r2SCAN+rVV10 gives monolayer CuSbP2Se6 in the CuInP2S6 structure (uniform polarization reversal at fixed lattice) (remark: not checked against measurements) a switching barrier of 65.47 meV per 10-atom cell.